{"formula": "Hg1 Sn1 Te4 Tl2", "sg": "I-42m", "case": "(100) surface, 8.4 Å thick film", "xc": "DFT-HSE06", "ionization potential [eV]": 5.7}
{"formula": "delafossite CuAlO2", "sg": "R-3m", "xc": "r2SCAN+D3(BJ)", "computed widest gap near the Fermi level [eV]": 2.245, "computed gap between filled and empty levels [eV]": 2.245}
{"formula": "Au2AgZn4", "sg": "R-3m", "case": "(10-11) surface, 3.7 Å film", "xc": "DFT-HSE06", "remark": "doubtful: it includes the strain energy of another functional's geometry", "surface energy [J/m²]": 0.9}
{"formula": "Al1 Cl1 H4 Na2 O4", "sg": "P4/nmm", "case": "neutral chlorine self-interstitial, supercell of 48 atoms", "xc": "TM", "net spin moment of the cell [μB]": 1, "largest spin moment on one atom [μB]": 0.347}
{"formula": "BaTiNiAs2", "case": "(100) film, about 12 Å thick", "xc": "DFT-PBEsol", "largest spin moment on one atom [μB]": 0.499}
{"formula": "Fe2 La2 N1 P2", "sg": "C2/m", "case": "(110) surface, 10.4 Å thick film", "xc": "AM05", "density of states within about 0.2 eV of the Fermi level [states/eV per atom]": 0.725}
{"formula": "Ge3 O8 Sn1", "sg": "C2", "case": "gallium substitutional on germanium (site 2 of 2), 1 of 6 replaced", "xc": "SevenNet-l3i5 (machine-learned potential)", "substitution energy [eV]": 1.6}
{"formula": "Mg1 O6 Sn4 Zn1", "case": "2D sheet", "xc": "DFT-r2SCAN", "remark": "doubtful", "ionization potential [eV]": 5.3}